ωB97M-V/SMD//B3LYP-D4 predicts that the second transition state in the aqueous cleavage of the Si-O bond of Si(OSi(OH)3)(OH)2-OSi(OH)3 (a cluster model of SiO2) by HF with H3O⁺ (3 further explicit waters, etchant at 1 mol/L, its parts already together, associative path; at this point: H transfer) has a Si-O Wiberg bond order (bond to the leaving group) of 0.66, an intrinsic atomic orbital charge on the central Si of 1.93 e and an intrinsic atomic orbital charge on the leaving O of -1.02 e.
ωB97M-V/SMD//B3LYP-D4 predicts that the intermediate in the aqueous cleavage of the Si-O bond of Si(CH3)(OH)2-OSiH3 (a cluster model of a low-k organosilicate) by acid hydrolysis with H3O⁺ (3 further explicit waters, etchant at 1 mol/L, associative path; at this point: adduct) has a Si-O Wiberg bond order (bond to the leaving group) of 0.43, an intrinsic atomic orbital charge on the central Si of 1.79 e and an intrinsic atomic orbital charge on the leaving O of -0.85 e.
ωB97M-V/SMD//B3LYP-D4 predicts that the first transition state in the aqueous cleavage of the Si-O bond of Si(CH3)2(OH)-OH (a cluster model of a low-k organosilicate) by HF2⁻ (3 further explicit waters, etchant at 1 mol/L, associative path; at this point: Si-F forms and H transfer) has a Si-O Wiberg bond order (bond to the leaving group) of 0.58, an intrinsic atomic orbital charge on the central Si of 1.70 e, an intrinsic atomic orbital charge on the leaving O of -0.83 e and a Si-F Wiberg bond order (forming bond) of 0.18.
ωB97M-V/SMD//B3LYP-D4 predicts that the third transition state in the aqueous cleavage of the Si-O bond of Si(OSiH3)F2-OSiH3 (a cluster model of SiO2) by water (helped by NH4⁺) (3 further explicit waters, etchant at 1 mol/L, associative path; at this point: H transfer) has a Si-O Wiberg bond order (bond to the leaving group) of 0.68, an intrinsic atomic orbital charge on the central Si of 1.97 e and an intrinsic atomic orbital charge on the leaving O of -1.01 e.
ωB97M-V/SMD//B3LYP-D4 predicts that the fourth transition state in the aqueous cleavage of the Si-O bond of Si(OSiH3)3-OH (a cluster model of SiO2) by water (3 further explicit waters, in pure water, associative path; at this point: Si-O breaks) has a Si-O Wiberg bond order (bond to the leaving group) of 0.23, an intrinsic atomic orbital charge on the central Si of 1.88 e and an intrinsic atomic orbital charge on the leaving O of -0.75 e.
ωB97M-V/SMD//B3LYP-D4 gives the intermediate in the aqueous cleavage of the Si-O bond of Si(OH)3-OSiH3 (a cluster model of SiO2) by water (helped by F⁻) (3 further explicit waters, etchant at 1 mol/L, associative path; at this point: adduct) a Si-O Wiberg bond order (bond to the leaving group) of 0.53, an intrinsic atomic orbital charge on the central Si of 1.86 e and an intrinsic atomic orbital charge on the leaving O of -1.01 e.
ωB97M-V/SMD//B3LYP-D4 predicts that the second transition state in the aqueous cleavage of the Si-O bond of Si(OH)3-OSi(OH)3 (a cluster model of SiO2) by F⁻ with NH4⁺ (3 further explicit waters, etchant at 1 mol/L, its parts already together, associative path; at this point: Si-O breaks) has a Si-O Wiberg bond order (bond to the leaving group) of 0.20, an intrinsic atomic orbital charge on the central Si of 1.94 e and an intrinsic atomic orbital charge on the leaving O of -1.06 e.
ωB97M-V/SMD//B3LYP-D4 gives Si(NH2)2(OH)-OSiH3 in water (bond at the dash intact, prior to any attack) a Si-O Wiberg bond order (bond to the leaving group) of 0.69, an intrinsic atomic orbital charge on the central Si of 1.85 e, an intrinsic atomic orbital charge on the leaving O of -1.02 e, a HOMO energy of -9.888 eV and a LUMO energy (may be a diffuse state) of 0.752 eV.
ωB97M-V/SMD//B3LYP-D4 gives the intermediate in the aqueous cleavage of the Si-O bond of Si(OH)3-OH by H2F3⁻ (3 further explicit waters, etchant at 1 mol/L, associative path; at this point: adduct) a Si-O Wiberg bond order (bond to the leaving group) of 0.39, an intrinsic atomic orbital charge on the central Si of 1.92 e, an intrinsic atomic orbital charge on the leaving O of -0.73 e and a Si-F Wiberg bond order (new bond) of 0.51.
ωB97M-V/SMD//B3LYP-D4 predicts that the second transition state in the aqueous cleavage of the Si-O bond of Si(OH)3-OPO(OH)2 (a cluster model of phosphosilicate glass) by water (helped by H3PO4) (3 further explicit waters, etchant at 1 mol/L, associative path; at this point: H transfer) has a Si-O Wiberg bond order (bond to the leaving group) of 0.47, an intrinsic atomic orbital charge on the central Si of 1.89 e and an intrinsic atomic orbital charge on the leaving O of -0.97 e.
ωB97M-V/SMD//B3LYP-D4 predicts that the third intermediate in the aqueous cleavage of the Si-O bond of SiF3-OSi(OH)3 (a cluster model of SiO2) by HF with H3PO4 (3 further explicit waters, etchant at 1 mol/L, its parts already together, associative path; at this point: adduct) has a Si-O Wiberg bond order (bond to the leaving group) of 0.40, an intrinsic atomic orbital charge on the central Si of 2.00 e and an intrinsic atomic orbital charge on the leaving O of -0.87 e.
ωB97M-V/SMD//B3LYP-D4 predicts that the first reaction intermediate formed when the H2PO4⁻ ion cleaves the Si-O bond of Si(OH)2F-OSiH3 (a model cluster for SiO2) in aqueous solution (3 further explicit waters, etchant at 1 mol/L, associative path; at this point: adduct) has a Si-O Wiberg bond order (bond to the leaving group) of 0.67, an intrinsic atomic orbital charge on the central Si of 1.91 e and an intrinsic atomic orbital charge on the leaving O of -1.03 e.
ωB97M-V/SMD//B3LYP-D4 predicts that the second transition state in the aqueous cleavage of the Si-O bond of Si(CH3)(OH)2-OSiH3 (a cluster model of a low-k organosilicate) by OH⁻ with N(CH3)4⁺ (3 further explicit waters, etchant at 1 mol/L, its parts already together, associative path; at this point: Si-O breaks) has a Si-O Wiberg bond order (bond to the leaving group) of 0.22, an intrinsic atomic orbital charge on the central Si of 1.79 e and an intrinsic atomic orbital charge on the leaving O of -1.05 e.